First-principles data

| Compound | Space group | Case | Functional | Static permittivity, as AMSET was given it | Polar phonon's effective energy [meV] |
|---|---|---|---|---|---|
| Pt2 Se2 Si1 Sn1 | P2_1, no. 4 | temperature: 900, bands: hse06, carriers: holes, doping: 19 | phonons at Γ and the response to a field (r2SCAN+rVV10) | 23.8 | 26 |
| Cd5Te4S | R3m | - | phonons at Γ and the response to a field (r2SCAN+rVV10) | 10.7 | 23 |
| CdP2 | Pna21 | - | phonons at Γ and the response to a field (r2SCAN) | 10.6 | 24 |
| Au3 Bi1 La3 Sb3 | C2, no. 5 | - | phonons at Γ and the response to a field (r2SCAN) | 30.3 | 13 |
| Sb1 Te2 | C2/m, no. 12 | temperature: 900, bands: hse06, carriers: electrons, doping: 19 | phonons at Γ and the response to a field (r2SCAN+rVV10) | 108.0 | 12 |
| Ag1 Te1 | Pbca, no. 61 | temperature: 600, bands: hse06, carriers: electrons, doping: 19 | phonons at Γ and the response to a field (r2SCAN+rVV10) | 15.1 | 6 |
| CuAu-ordered Ga2AsP | - | - | phonons at Γ and the response to a field (r2SCAN) | 12.3 | 42 |
| Cu2 Mo1 O4 | C2/c, no. 15 | temperature: 900, bands: hse06, carriers: electrons, doping: 19 | phonons at Γ and the response to a field (r2SCAN+U) | 11.4 | 59 |
| Bi1 Ga1 Na1 Sb3 | Pnma, no. 62 | temperature: 600, bands: hse06, carriers: electrons, doping: 19 | phonons at Γ and the response to a field (r2SCAN+rVV10) | 20.1 | 14 |
| Sc1 Se2 Tl1 | R-3m, no. 166 | temperature: 300, bands: hse06, carriers: electrons, doping: 19 | phonons at Γ and the response to a field (r2SCAN+rVV10) | 25.9 | 22 |
| Hg2Se5 | C2 | temperature: 600, bands: hse06, carriers: electrons, doping: 19 | phonons at Γ and the response to a field (r2SCAN+rVV10) | 15.5 | 11 |
| P8 Pb1 Zn1 | P4/nmm, no. 129 | temperature: 600, bands: hse06, carriers: holes, doping: 19 | phonons at Γ and the response to a field (r2SCAN) | 20.8 | 14 |
| As1 Sb1 Te3 | C2/m, no. 12 | temperature: 600, bands: hse06, carriers: electrons, doping: 19 | phonons at Γ and the response to a field (r2SCAN+rVV10) | 99.8 | 15 |
| ThZr6Ni7In3PbBi3 | R3 | temperature: 900, bands: hse06, carriers: electrons, doping: 19 | phonons at Γ and the response to a field (r2SCAN+rVV10) | 28.2 | 28 |
| Ba1 S8 Sn7 | Cm, no. 8 | temperature: 600, bands: hse06, carriers: holes, doping: 19 | phonons at Γ and the response to a field (r2SCAN+rVV10) | 23.7 | 28 |
| Ca3 Cu2 P4 Zn2 | P-3m1, no. 164 | temperature: 300, bands: hse06, carriers: electrons, doping: 19 | phonons at Γ and the response to a field (r2SCAN) | 18.0 | 37 |